Simulation summary

Pb substituting for Sn in NbSn2S6 in C2/m (1 in 12) was studied in optPBE-vdW (remark: doubtful: the cells may differ in a second way, such as a distortion that only some of them made, so their differences needn't come from the stated change), where its density of states within about 0.4 eV of the Fermi level equals 0.259 states/eV per atom.
Within r2SCAN meta-GGA, P on the Se site in fischesserite (Ag3AuSe2) (1 in 8) is found to have a lattice constant a of 9.987 Å, a mean distance from the doped site to its 7 nearest neighbours of 2.592 Å and a change in volume per atom of -1.384 %.
Ni7SiAl8 in #139 (close pair) was studied in HSE03 (remark: doubtful: it includes the strain energy of another functional's geometry), where its interaction energy of the pair (negative for attraction) equals 0.067 eV.
Within HSE06 hybrid DFT, S on the Sb site (site 1 of 2) in Ga7As5Sb2 in #8 (1 in 6) is found to have a calculated gap between filled and empty levels of 0.000 eV.